DFT results

| Formula | Space group | Case | Functional | Remark | Result |
|---|---|---|---|---|---|
| Ti₈N₇ | Fmmm | - | anisotropic Eliashberg theory in PBEsol | - | superconducting temperature by anisotropic Eliashberg theory 2.4 K |
| TlAuTe | Pbca | (100)-oriented surface | r²SCAN | - | ionization energy 4.0 eV |
| hexagonal Dy₂O₃ | - | - | r²SCAN | 4f moments left out | net magnetic moment 0.0 μB/atom |
| Ba2TaNbO6 | Fm-3m | - | r²SCAN+rVV10 | - | bulk modulus 194 GPa |
| Sn7Sb2Te2 | R-3m | (0001) surface | PBEsol | - | work function 4.1 eV |
| Pd2Cu3 | P4/m | - | r²SCAN | - | phonon-limited resistivity at 300 K along the best direction in r2SCAN 2.54 μΩ cm |
| Ca3Ta2N4 | P-3m1 | - | r²SCAN | - | formation energy -1.2 eV/atom |
| Mg₈TiSn₇N₁₆ | P1 | - | r²SCAN | - | theoretical band gap 1.7 eV |
| Cs4SnBr6 | R-3c | - | HSE06 | - | theoretical band gap 4.1 eV |
| ZnAl₂SiN₄ | P4̄2m | - | r²SCAN | - | shear modulus 130 GPa; Young's modulus 324 GPa |
| Be₄GeTe₅ | P3m1 | - | r²SCAN+rVV10 | - | density 5.29 g/cm³; energy above competing phases 31 meV/atom; cohesive energy 3.56 eV/atom |
| Zn4GeSiS4 | R3m | - | r²SCAN | - | volume 20 Å³/atom |